First-principles data

crystal & symmetry & method & remark & heat of formation [eV/atom] \\
\hline
Pb3Sn2SeTe4 & R3m & HSE06 & doubtful: it includes the strain energy of another functional's geometry & -0.41 \\
Sn2GeSi & C2 & PET-MAD-S 1.6 (machine-learned potential) & - & 0.08 \\